rhombohedral Bi2Te3 (space group R-3m), vanadium (V, which isn't a vacancy) on Bi's site
functional: HSE06 hybrid DFT
distance from the V atom to its nearest neighbour, Te (charge 0): 2.81 Å
displacement of the V atom from the lattice site (charge 0): 0.29 Å
distance from the V atom to its nearest neighbour, Te (charge -1): 2.88 Å
displacement of the V atom from the lattice site (charge -1): 0.24 Å